First-principles data

| Formula | Symmetry | System | Theory | Remark | Result | experiment |
|---|---|---|---|---|---|---|
| Ta | P42/mnm | Co migration by the interstitial mechanism | optB86b-vdW on r2SCAN geometries | the same calculation in r2SCAN missed its lab check | energy of the highest saddle above the substitutional guest 2.65 eV | - |
| gaseous MoO(NMe2)2 | - | name: bis(dimethylamido)oxomolybdenum | ωB97M-V//ωB97X-D3(BJ) | - | electronic energy of the triplet relative to the singlet 0.24 eV | - |
| amorphous InGaZnO4 of low density (5.24 g/cm³) | - | 17 O atoms (those within 4 Å of the defect) at an O vacancy holding two H (charge 0; as two H on metals; the missing O was bonded to 2 In and 2 Zn; nearest metals Zn at 2.1 Å, In at 2.2 Å, Zn at 2.6 Å, In at 3.2 Å and Ga at 3.4 Å) | DFT (r2SCAN) | not checked against measurements; a learned potential made the glass; includes a lasting rearrangement of the glass | mean initial-state O 1s binding-energy shift (relative to the same atoms without the defect) 0.00 eV | - |
| an O vacancy with added NH near the interface of amorphous HfO2 on amorphous In2O3 | - | 0.6 Å into the amorphous In2O3 from interface 1 | hybrid DFT (HSE06) | one site in one model; a metastable level; the glass itself may hold the carrier; this method missed its lab check | transition level above valence band of amorphous In2O3 (+1/0) 0.89 eV | - |
| substitutional Sb on the Mo site in freestanding 2H-MoS2 monolayer | - | - | hybrid DFT (HSE06) | the spin is unsure; such sites, shapes and spins missed their lab check | net spin moment (charge +1) 2 μB | - |
| cubic Ir | No. 225 | substitutional titanium impurity | PBEsol + defect scattering theory | spin-orbit coupling would change it | residual resistivity in the dilute limit 2.75 μΩ cm per at.% | - |
| baddeleyite-type HfO2 | - | interstitial iridium atom, N↑ − N↓ equivalent to 1 μB at q = 0 and 0 μB at q = -1, higher-lying local minimum at q = -1 | hybrid DFT (HSE06) | one charge is never the lowest (negative U); such barriers missed their lab check, and real ones can be far lower | Marcus capture barrier (electron capture at charge 0) 0.03 eV | - |
| vacant Zr site in amorphous Zr61Ni39 | - | site-averaged | RPBE on r2SCAN geometries | not checked against measurements; a learned potential made the glass; only 2 sites gave a value; sites were chosen for an easy hop of the host's atom | formation energy (against bulk Zr) 2.61 eV | - |
| diamond cubic Si | Fd-3m | Pt on Si's site next to interstitial O, charge +1, spin 1/2, about Cs symmetry, nucleus: O with 2 Si at 1.61 to 1.62 Å, part of the defect, 2.99 Å from the atom with the most spin | hybrid DFT (HSE06) | probably depends on the cell's size | principal ¹⁷O hyperfine value (smallest in size) -10.6 MHz; principal ¹⁷O hyperfine value (middle in size) -11.0 MHz; principal ¹⁷O hyperfine value (largest in size) -11.4 MHz; core-polarization part of the isotropic ¹⁷O hyperfine coupling -0.32 MHz | - |
| ZrSiO4 in the amorphous state | - | reaction Si-O + H2O → Si-OH + H-O of one molecule with one Si-O bond, at one typical 1.67 Å bond of the attacked SiO4 unit, leaving O shared by 1 Si and 2 Zr, its other bonds at 126° and 129° to this one | rev-vdW-DF2 on r2SCAN+rVV10 geometries | the same calculation in r2SCAN+rVV10 missed its lab check on reaction energies; a learned potential made the glass; other bonds change too; the search is unsure in glasses with a metal; the attacked bond doesn't fully break | reaction energy (from the free gas and the empty glass, negative if favourable) 0.16 eV | - |
| reaction RhCl4(g) + e⁻ → RhCl3⁻(g) + Cl(g) | - | - | r2SCAN-D4//ωB97X-D3(BJ) | not checked against measurements; a ground state's spin is unsure | thermochemical threshold energy at 0 K -1.55 eV | - |
| α-Ta5Si3 | I4/mcm | - | DFT (r2SCAN) | - | lattice constant a 6.526 Å; lattice constant c 11.856 Å | a = 6.516 Å (T2, tetragonal) |